Calculated properties

A Ga atom (bonded to 5 O; 2.88 Å from the defect) at interstitial H (charge -1; as a hydroxyl; nearest metals Ga at 2.5 Å, Ga at 2.5 Å, Ga at 2.7 Å, Ga at 2.9 Å and Zn at 2.9 Å) in amorphous In-Ga-Zn-O (In:Ga:Zn = 1:4:1) was studied in LAK on r2SCAN geometries (remark: such values missed their lab check; a learned potential made the glass; metals trap two of the electrons, and in HSE06 such forms are almost never as stable as charge +1; includes a lasting rearrangement of the glass), where its ⁷¹Ga quadrupolar coupling constant C_Q equals 15.0 MHz.
Within DFT-HSE06, an interstitial H atom next to substitutional Y on the Zr site in m-zirconia (charge +1, spin 1/2, about C1 symmetry, nucleus: Zr with 7 O at 2.08 to 2.19 Å, 2.08 Å from the atom with the most spin) (remark: a lower, rearranged state exists; the isotropic part is numerically unsure by about 3 MHz; the isotropic part lacks core polarization) is found to have a ⁹¹Zr isotropic hyperfine coupling constant of 12.6 MHz.
Within DFT-PBEsol, Ga/La co-doped rocksalt AlN with 4.17% Ga and 4.17% La on the cation sites (cell and ions relaxed to zero stress, single Al<sub>44</sub>Ga<sub>2</sub>La<sub>2</sub>N<sub>48</sub> SQS cell) (remark: the same calculation in r2SCAN+rVV10 missed its lab check) is found to have an energy relative to the wurtzite phase of 334.2 meV per formula unit.
Within rev-vdW-DF2, the band of the antisymmetric C-H stretch of CH2 bonded to C and Ru (one mode per cell) at the reacting site after the step Pt(MeCp)Me3 → C9H15Pt* + H* (Pt(MeCp)Me3 dissociates at a C-H bond of the ring's methyl) on bare Ru(0001) (1.0 nm² cell) (remark: the product may have lower forms) is found to have a d<sub>avg</sub> of the bonds involved in the stretching mode of 1.099 angstrom.
gaseous GaH2(NHMe) (name: dihydrido(methylamido)gallium) was studied in binary-encounter-Bethe (BEB) theory on G0W0 levels//ωB97X-D3(BJ) (remark: not checked against measurements), where its electron ionization (EI) cross-section peak energy equals 75 eV.
Within harmonic transition-state theory on r2SCAN+rVV10//rev-vdW-DF2, splitting of chemisorbed CH<sub>3</sub>CH(CH<sub>3</sub>)NCHCH<sub>3</sub> into adsorbed CH<sub>3</sub>CH(CH<sub>3</sub>)NCCH<sub>3</sub> and a hydrogen adatom on Al-terminated Ni<sub>2</sub>Al<sub>3</sub>(10-11) (remark: the same calculation in rev-vdW-DF2 missed its lab check on barriers) is found to have a log10(k<sub>1</sub>/s⁻¹), forward step, T = 200 °C of 9.2, a log10(k<sub>1</sub>/s⁻¹), forward step, T = 300 °C of 10.0, a log10(k<sub>1</sub>/s⁻¹), forward step, T = 400 °C of 10.5, a log10 of the reverse rate constant in s⁻¹ at 300 °C, per site at unit coverages of 8.6 and a common logarithm of the reaction probability per molecule striking the surface from the gas at 300 °C of 0.0.
Within rev-vdW-DF2, the band of the rock of NH2 bonded to Al (mixed with the Al-N stretch of NH2 bonded to Al; 4 modes per cell) at the reacting site after the step N-H* + N-Hf(NH2)3* → (N)2Hf(NH2)2* + NH3 (earlier: HfCl4 binds at N-H and loses Cl as HCl, then NH3 replaces the grafted group's Cl with NH2, releasing HCl (three times)) on (10-10) surface of AlN with one NH<sub>2</sub> group bonded to each outermost aluminum and one hydrogen atom to each outermost nitrogen (cell area 0.9 nm²) (remark: the product may have lower forms) is found to have an intensity-weighted mean harmonic frequency of 705 cm⁻¹.
Within DD-PBE0 on HSE06 geometries, substitutional Ag on the Ti site in tetragonal strontium titanate (Q = -1, S = 1, ~C1) (remark: some of the distortion may be the host's own) is found to have a net spin magnetization summed over all Ag sites of 0.85 electrons, a net spin magnetization summed over all O sites of 1.04 electrons, a net spin magnetization summed over all Sr sites of -0.02 electrons and a net spin magnetization summed over all Ti sites of 0.13 electrons.
Substitutional In on the Ga site next to substitutional Be on the Ga site in monoclinic gallium oxide (charge +1, spin 1, on the Ga site with 4 O at a mean 1.84 Å and the Ga site with 6 O at a mean 2.00 Å, about C1 symmetry, nucleus: In with 6 O at 2.06 to 2.26 Å, part of the defect, 2.26 Å from the atom with the most spin) was studied in DFT-HSE06 (remark: the isotropic part lacks core polarization), where its ¹¹⁵In HFC tensor principal value closest to zero equals -37.8 MHz, its ¹¹⁵In A-tensor principal component (middle in magnitude) equals -38.2 MHz and its largest-magnitude principal value of the ¹¹⁵In hyperfine tensor equals -40.3 MHz.
Within rev-vdW-DF2//r2SCAN+rVV10, the etch step (*Si)Si(OH)3 + H2O2(g) → *Si(OH) + Si(OH)4(g) (H2O2 breaking the last Si-Si back bond; once the site has reacted with 2 H2O) on Si(110), with one H on each top Si atom (1.25 nm² cell) (remark: not checked against measurements; may include the relief of strain in an etched pit) is found to have an energy of reaction for infinitely separated reactants and products of -6.24 eV, a reaction energy from separated reactants to adsorbed products of -6.89 eV and an energy required to desorb the volatile reaction product of 0.65 eV.
Within PBEsol ΔSCF on r2SCAN geometries, Be on Ga's site next to Si on Ga's site in zinc-blende GaAs [F-43m] (charge 0, atom: As with 1 Be at 2.34 Å, 1 Si at 2.39 Å and 2 Ga at 2.48 Å, 2.3 Å from the defect) (remark: such values missed their lab check; one k-point can split like atoms by about 0.3 eV) is found to have an As 3d core-electron binding energy shift (ΔCEBE) relative to the pristine lattice of 0.15 eV.
Within DFT-HSE06, interstitial H near the a-La<sub>2</sub>O<sub>3</sub>/a-SiO<sub>2</sub> interface (host a-La<sub>2</sub>O<sub>3</sub>, depth from interface 2: 5.3 Å, bonded neighbors: 1 O at q = +1, 3 La at q = -1) (remark: one site in one model; a metastable level; the H stays a proton, with its electrons on the stack's own atoms; not converged with the cell's size; this method missed its lab check) is found to have an E<sub>t</sub> − E<sub>v</sub> (0/-1), a-SiO<sub>2</sub> of 4.44 eV and an E<sub>CBM</sub>(a-SiO<sub>2</sub>) − ε(0/-1) of 3.04 eV.